1. Al7P2As3Sb2 (space group R3m), +3% biaxial strain in the (10-10) plane, other dimensions held: DFT (PBEsol) lowest zone-center optical phonon frequency (negative if imaginary) 35.75 cm^-1
2. GaAcCaO<sub>4</sub> (space group I4mm), at the lattice parameters of SrAcGaO<sub>4</sub>: DFT (PBEsol) lowest zone-center optical phonon frequency (negative if imaginary) 30.49 cm^-1, mean high-frequency relative permittivity 4.482, directionally averaged long-wavelength refractive index 2.117, optical birefringence (extraordinary minus ordinary) 0.011
3. MoSi2-type PdTi<sub>2</sub> (space group I4/mmm), -2.25% [100] uniaxial strain: PET-OMAD-S (machine-learned potential) lowest zone-center optical phonon frequency (negative if imaginary) 155.2 cm^-1
4. Ba2Lu2O5 (space group P4/mmm): DFT (PBEsol) lowest zone-center optical phonon frequency (negative if imaginary) -34.33 cm^-1, mean high-frequency relative permittivity 4.445, directionally averaged long-wavelength refractive index 2.108, optical birefringence (extraordinary minus ordinary) 0.033